## Si-Si bond cleavage in SiF3-SiH2SiH3 (a cluster model of silicon) by HF2⁻ in aqueous solution, 1 M etchant, 3 more waters treated explicitly, associative channel
DLPNO-CCSD(T)/CBS//B3LYP-D4 plus ωB97M-V/SMD solvation results
remark: this method missed its lab check; the change with temperature is unreliable
log10 of the Eyring rate constant per bond (s⁻¹) at 80 °C and 1 M etchant: 3.9

## grain boundary diffusion of W along the Σ3(112)[1-10] symmetric tilt boundary of fcc Rh
DFT (r2SCAN) results
remark: this method missed its lab check
total activation energy for diffusion along [1-10]: 2.87 eV
total activation energy for diffusion along [11-1]: 2.91 eV
activation energy difference relative to bulk diffusion, along the easiest direction: -1.31 eV
effective boundary activation energy with segregation, Q_gb + E_seg, minus the bulk activation energy (lowest-Q direction): -1.36 eV

## hexagonal Os (P63/mmc, no. 194), substitutional Mg atom
optB86b-vdW on r²SCAN geometries results
remark: not checked against measurements
heat of solution of Mg from bulk magnesium: 1.08 eV

## chlorine substituting for oxygen in amorphous gallium zinc oxide with Ga:Zn = 1:5, O site, original bond lengths 1.84 Å (Ga) and 1.96, 2.06, 2.15 Å (Zn)
hybrid DFT (HSE06) results
remark: a learned potential made the glass; not checked against measurements; one site in one model
Fermi level, counted upwards from the conduction band minimum, at which the ion takes two electrons and parts into a neutral O vacancy and a distant ion (charge +1): -0.18 eV

## gas-phase dissociative ionization e⁻ + IrCp(vtms)(CO) → IrCp(vtms)⁺ + CO + 2 e⁻, vtms: vinyltrimethylsilane
PBE0-D3(BJ)//ωB97X-D3(BJ) results
remark: not checked against measurements
thermodynamic threshold energy at 0 K: 8.59 eV

## (10-10) face of AlN whose topmost Al atoms each carry one NH2 and whose topmost N atoms each carry one H, band of the rock of NH2 bonded to Al (6 modes per cell) at the reacting site before the step N-H* + MoO2Cl2 → N-MoO2Cl* + HCl, slab model with a cell area of 0.9 nm²
r²SCAN+rVV10 results
remark: not checked against measurements
I_IR per cell (E ⊥ surface): 12 km/mol

## GaAs(100)-(2 × 2) As-dimer surface, each dimer holding one H, etch step *Ga + *AsH + HF(g) + NH3(g) → *Ga-F + *AsH-H + NH3(g) (HF splitting its H-F bond over Ga and AsH, with NH3 as the proton's relay), in-plane supercell area: 1.28 nm2
r²SCAN+rVV10 results
remark: not checked against measurements; a higher saddle may lie on the way; a lower path may exist; the saddle covers only a later part of the step; the saddle covers only part of the step
reverse activation barrier relative to the adsorbed products: 0.33 eV

## Zr at the Σ13 (431) symmetric tilt grain boundary about [-111] in bcc Mo, 1.01 nm² per solute atom
DFT (r2SCAN) results
remark: this method missed its lab check
energy change on moving the solute from a substitutional site in bulk Mo to the most stable segregation site: -0.92 eV

## a-SiOₓ (x = 1.75, Si40O70 model), reaction Si-O + H2 → Si-H + H-O of one molecule with one Si-O bond, attack on Si bonded to 4 O, cleaving one typical 1.62 Å bond to O that bridges 2 Si at 125°
r²SCAN+rVV10 results
remark: the glass is a bond-switching model
zero-point vibrational energy correction for the pre-reactive complex with respect to the separated molecule and glass: 0.15 eV
ZPE correction to the TS energy (relative to the gas-phase molecule and the empty glass): 0.13 eV
ZPVE contribution to the reaction energy ΔE_r (w.r.t. the gas-phase reactant and guest-free glass): 0.27 eV

## alpha-Al2O3, C atom occupying an Al lattice site paired with a La atom occupying an Al lattice site, charge 0, spin 1/2, about C1 symmetry, nucleus: O with 3 Al at 1.79 to 1.84 Å, 2.45 Å from the atom with the most spin
r²SCAN on HSE06 geometries results
e²qQ/h for ¹⁷O: 3.58 MHz
spin-up minus spin-down electron count in the atom's Voronoi cell: 0.033 electrons

## a-In–Ga–Zn–O with cation ratio In:Ga:Zn = 3:2:1, O atom (bonded to 1 In and 2 Ga; 3.49 Å from the defect) at an O vacancy holding one H (charge +1; as H on metal; the missing O was bonded to 1 In, 1 Ga and 1 Zn; nearest metals Ga at 1.8 Å, In at 2.1 Å, Zn at 2.3 Å, Ga at 3.1 Å and In at 3.7 Å)
HSE06 on r²SCAN geometries results
remark: such values missed their lab check; a learned potential made the glass
C_Q(¹⁷O): 3.88 MHz

## a-In–Ga–Zn–O with cation ratio In:Ga:Zn = 1:4:1, O atom (bonded to 1 In and 2 Ga; 2.74 Å from the defect) at an O vacancy holding two H (charge +2; as one H on metal and a hydroxyl; the missing O was bonded to 3 Ga and 1 Zn; nearest metals Ga at 1.8 Å, Ga at 2.0 Å, Ga at 2.4 Å, Zn at 2.7 Å and Ga at 3.5 Å)
DFT (r2SCAN) results
remark: not checked against measurements; a learned potential made the glass; without the cell's charged background, about 0.2 eV higher per unit of positive charge; with the core hole its sign may differ
initial-state O 1s binding energy relative to the average for oxygen in the defect-free film: -0.10 eV
O 1s BE shift (initial state only, same atom, defective minus pristine): 0.06 eV

## SnS2-supported ZrSSe layer (Se-Zr-S upward) in AbC BaC registry, registry given bottom first, anions in caps, strained to a shared lattice constant a
rev-vdW-DF2 results
remark: not checked against measurements
electrostatic potential difference (vacuum above minus vacuum below): -16.7 mV
rigid-layer shear mode frequency: 19.0 1/cm
wavenumber of the rigid-layer breathing mode: 34.8 1/cm

## layered hexagonal (held flat) Al0.67Sc0.33N with Ca on 8.33% of the cation sites and Ti on 8.33% of the cation sites, stress-free, one quasi-random Al24Sc16Ti4Ca4N48 cell
r²SCAN+rVV10 results
remark: not checked against measurements
a-axis lattice constant: 3.501 Å
lattice parameter c: 4.358 Å

## a single Ir adatom on Cu(110) under 3% of biaxial compression
DFT-PBEsol results
remark: not checked against measurements; the adatom is metastable, as it's lower once it enters or rearranges the surface; the adatom is partly embedded, or the surface buckles under it
adatom–surface atom exchange barrier, E_ex: 0.074 eV

## Ga in place of one N atom 2.4 Å below the N-terminated ε-TaN(10-11) surface
rev-vdW-DF2 results
remark: this method missed its lab check on pure metals
E_subst(Ga_N), chemical potentials μ_Ga = μ(GaH3, gas) − 3/2 μ(H2) and μ_N = μ(NH3, gas) − 3/2 μ(H2): 4.82 eV
energy of the impurity at this site relative to the same kind of site 4.8 Å deep (negative means more stable here): -0.86 eV

## GaN (P63mc), Ti on Ga's site at the threading edge (a-type) dislocation, Burgers vector 1/3⟨11-20⟩, line along [0001], glide plane (1-100), core structure: 8 ring, one defect per 10.4 Å of line
DFT (r2SCAN) results
distance between Ti and its closest neighboring atom at the core, charge +1: 1.84 Å
Loewdin partial charge of the titanium atom at the dislocation core, for overall defect charge +1: 1.37 e
separation between the most favourable binding site and the centre of the dislocation core in charge state +1: 2.4 Å
ΔV/V (Voronoi) of its most favorable site in the clean core (q = +1): 10.7 %

## amorphous InGaZnO4 quenched at 3 K/ps, Ga atom (bonded to 5 O; 2.58 Å from the defect) at an O vacancy (charge 0; the missing O was bonded to 1 In, 1 Ga and 1 Zn; nearest metals Zn at 1.5 Å, In at 1.6 Å, Ga at 2.6 Å, Ga at 3.3 Å and In at 3.7 Å)
HSE06 on r²SCAN geometries results
remark: such values missed their lab check; a learned potential made the glass
⁷¹Ga quadrupolar coupling constant C_Q: 25.1 MHz

## reaction HfCp2(NH)* → HfCp(NH)* + (Cp)* on Hf/N-terminated HfN(100)
harmonic transition-state theory on rev-vdW-DF2 results
remark: this method missed its lab check on barriers; an adsorbate's ring lies on the surface, and has nearly left its metal
200 °C forward rate constant, log10(k/s⁻¹): 10.5
300 °C forward rate constant, log10(k/s⁻¹): 11.0
400 °C forward rate constant, log10(k/s⁻¹): 11.4

## o-HfO2 (Pca21, no. 29), Zr atom occupying a Hf lattice site paired with an O monovacancy, +1 charge state, spin-1/2, at the O site with 3 Hf neighbors at an average distance of 2.10 Å, near-C1 symmetry
r²SCAN on HSE06 geometries results
remark: the electron may be partly the host's own
total spin-up minus spin-down population of the Hf atoms: 0.35 electrons
total spin-up minus spin-down population of the O atoms: 0.37 electrons
total spin-up minus spin-down population of the Zr atoms: 0.28 electrons

## β-Ga2O3, Ti atom occupying a Ga lattice site paired with an O monovacancy, 6 O around the Ga site (mean 2.00 Å) and 4 Ga around the O site (mean 2.01 Å), M = 0 μ_B for charge +3, 1 μ_B for charge +2
DFT (r2SCAN) results
remark: one charge is never the lowest (negative U); the pair isn't bound at some charges; such values missed their lab check
Franck–Condon shift d_FC in charge state +3, from the geometry of charge state +2: 0.95 eV
Huang–Rhys factor S for relaxation in charge state +3 from the geometry of charge state +2: 18
effective vibrational energy ħΩ of the charge +3 state along the +3/+2 configuration coordinate: 48 meV
effective vibrational energy ħΩ of the charge +2 state along the +3/+2 configuration coordinate: 43 meV

## CdTe (F-43m) with Na replacing 1.56% of the Cd atoms (2.3×10²⁰ cm⁻³), periodic doping with neutral atoms, cell held at the pristine r2SCAN+rVV10 size and shape
DFT (r2SCAN) results
remark: the same calculation in HSE06 missed its lab check
relative SOC shift of the hole optical mass in the pristine crystal under equivalent rigid-band hole doping: 2 %

## beta-Si3N4 (P63/m), Hf on Si's site next to a vacancy of N, charge -2, spin 1/2, on the N site with 3 Si at a mean 1.74 Å, about Cs symmetry, nucleus: Si with 4 N at 1.68 to 1.75 Å, 3.29 Å from the atom with the most spin
DD-PBE0 on HSE06 geometries results
remark: the isotropic part lacks core polarization
isotropic hyperfine constant a(²⁹Si): -39.5 MHz
²⁹Si anisotropic HFCC A_aniso (A∥ = A_iso + 2A_aniso): -1.78 MHz

## c-Si, substitutional B atom paired with a substitutional Te atom, charge state 0, total spin 1/2, point group approx. Cs
r²SCAN on HSE06 geometries results
remark: the cell is far too small for this state; sensitive to the k-mesh
total spin-up minus spin-down population of the B atoms: 0.05 electrons
total spin-up minus spin-down population of the Si atoms: 0.94 electrons
total spin-up minus spin-down population of the Te atoms: 0.01 electrons